First-principles data

## CoBrCl, sheet, +1.5% biaxial strain in its plane
GGA-PBEsol results
conduction band minimum below the vacuum level: 5.88 eV

## monoclinic Ni<sub>3</sub>GeSi<sub>2</sub> (Pm, No. 6), under uniaxial strain of -2% in the [001] direction
SevenNet-0 (machine-learned potential) results
atomic volume: 12.2 A^3/atom

## Au (gold)
r²SCAN results
electronic DOS in a window of about ±0.2 eV centered on the Fermi energy: 0.271 states/eV per atom
average v<sub>F</sub>: 14.23 10⁵ m/s
Hill shear modulus: 19.10 GPa
E<sub>VRH</sub>: 55.06 GPa
c<sub>11</sub>: 171.5 GPa
c<sub>12</sub>: 148.8 GPa
experimental value: shear modulus = 27 GPa (approximate value), Young's modulus = 79 GPa (fcc, 293 K, annealed), C11 = 192.44 GPa (single crystal, 296.5 K), C12 = 157 GPa (single crystal, 298 K, adiabatic)

## rhombohedral ScInO<sub>3</sub> (R32, No. 155), +2% equibiaxial strain in (0001), other strain components zero
PW91 results
calculated smallest direct gap: 2.843 eV

## tetragonal FeMnCdPb (P4mm, No. 99)
GGA-PBEsol results
net magnetic moment μ: 1.50 μ_B/atom

## Al6As5Sb (P3m1), +0.5% biaxial strain in the (0001) plane
GGA-PBE results
electron effective mass: 0.10 m0

## Al<sub>4</sub>TeSe<sub>2</sub>S, 2D sheet, uniaxially strained in-plane by +2%, normal to a shortest lattice vector
GGA-PBEsol results
remark: without LO-TO splitting
highest optical phonon frequency at Γ: 452 cm⁻¹

## orthorhombic Ca<sub>3</sub>SiSe (Imma, No. 74), -3% biaxial strain parallel to (001)
HSE06@PBE results
calculated energy band gap: 0.84 eV

## hexagonal BiCl<sub>3</sub> (bismuth chloride) (P6<sub>3</sub>/m, No. 176)
r²SCAN+D3(BJ) results
directionally averaged hole effective mass (harmonic mean): 1.898 m0

## orthorhombic Si<sub>8</sub>CGe<sub>7</sub> (Amm2, No. 38), under uniaxial strain of +2% in the [100] direction
LDA results
electronic DOS in a window of about ±0.4 eV centered on the Fermi energy: 0.074 states/eV per atom

## h-BN (P63/mmc), +1% biaxial strain in the (0001) plane
HSE06@PBE results
calculated energy band gap: 4.69 eV
experimental value: unstrained BN (hexagonal, P63/mmc): band gap = 5.97 eV (single crystal)

## trigonal WMoS<sub>3</sub>Se (P3m1, No. 156), -4.5% biaxial strain parallel to (0001)
GW (G₀W₀@PBEsol) results
calculated energy band gap: 1.33 eV